Computed values

Ca on Ga's site next to Ca on Ga's site in wurtzite GaN (P63mc) (charge -1, spin 1/2, about Cs symmetry, nucleus: Ga with 4 N at 1.93 to 1.95 Å, 4.66 Å from the atom with the most spin, mean of 2 alike) was studied in r2SCAN on HSE06 geometries, where its C$_Q$(⁶⁹Ga) equals -3.88 MHz and its local spin population from Voronoi analysis equals 0.003 electrons.
K$_\text{Ga}$ in β-Ga$_2$O$_3$ (C2/m) (charge +1, spin 3/2, on the Ga site with 4 O at a mean 1.84 Å, about C1 symmetry, nucleus: Ga with 6 O at 1.93 to 2.09 Å, 1.98 Å from the atom with the most spin) was studied in r2SCAN on HSE06 geometries (remark: a lower, rearranged state exists), where its C$_Q$(⁶⁹Ga) equals 12.2 MHz and its local spin population from Voronoi analysis equals -0.008 electrons.